First-principles data

With rev-vdW-DF2, we obtain for the reaction Al(MeCp)(CH3)* → Al(MeCp)* + CH3* on Al-terminated D023-ZrAl3(110) an Al–C distance in the transition state, breaking bond of 2.41 angstrom, a magnitude of the imaginary vibrational wavenumber at the saddle point, slab kept rigid of 46 cm-1, a Bader charge on the adsorbate in the transition state (net) of -0.78 e and a ZPE(TS) − ZPE(reactant state) of -0.01 eV.
With rev-vdW-DF2, we obtain for the reaction AlCpCl2* → AlCl2* + (Cp)* on Al-terminated NiAl(100) an Al–C distance in the transition state, breaking bond of 2.73 angstrom, a magnitude of the imaginary vibrational wavenumber at the saddle point, slab kept rigid of 79 cm-1, a Bader charge on the adsorbate in the transition state (net) of -2.76 e and a ZPE(TS) − ZPE(reactant state) of 0.01 eV.